{"formula": "BaPd2Sn", "sg": "R-3m", "xc": "MACE-MPA-0 (machine-learned potential)", "lowest zone-centre optic mode frequency (negative when imaginary) [cm⁻¹]": 43.48}
{"formula": "AlBP2", "sg": "P-4m2", "xc": "PBEsol", "a-axis lattice constant [Å]": 3.469, "c-axis length [Å]": 5.212, "density ρ [g/cm³]": 2.640, "average nearest-neighbor distance [Å]": 2.110}
{"formula": "Hg2MgSSeTe", "sg": "P21", "xc": "WC", "electron band mass [m0]": 0.07}
{"formula": "AgCu2Rh", "sg": "Pmm2", "xc": "PET-OMAD-S (machine-learned potential)", "V/N [A^3/atom]": 13}